DFT results

crystal & space group & case & theory & surface energy σ [J/m^2] \\
\hline
Sr$_5$BaTe$_6$(131) surface & C2/m, no. 12 & top layer Sr5BaTe6, then Sr5BaTe6 & r2SCAN+rVV10 & 0.42 \\
Ga$_2$S$_3$(110) surface & Imm2, no. 44 & top layer S, then Ga & DFT-r2SCAN & 0.45 \\
monoclinic WNiO$_4$(110) surface & - & top layer O, then O & r2SCAN+U & 1.00 \\
trigonal Ge$_2$Sb$_2$Te$_5$(10$\bar{1}$0) surface & - & top layer Te (out of SbTe$_2$), then SbTe (out of SbTe$_2$) and Ge$_2$Te & r2SCAN+rVV10 & 0.41 \\